Simulation summary

- Cd4MgS2Se3 (R3m): BLYP energy of formation -0.90 eV/atom
- BaAu2SnS4 (I222): PET-OMat-S (machine-learned potential) bulk modulus 25 GPa
- L12 Ni3Sn: vdW-DF-cx lowest optical phonon at the zone centre (negative if imaginary) 144.9 cm⁻¹
- SiS2 (P3221), at 3 GPa: r²SCAN static permittivity 8.5